Computed values

Compound; Method; Remark; n (λ = 633 nm)
amorphous Zn51In37Ge12 oxide; r2SCAN with HSE06's shift; a learned potential made the glass; 2.059